Calculated properties

According to HSE, FrCsMnF5 (space group Pmmm) has a ΔHf of -2.9 eV atom⁻¹.

According to GGA-PBEsol, SrPtPb (space group P2₁3) has a ΔHf of -0.6 eV atom⁻¹.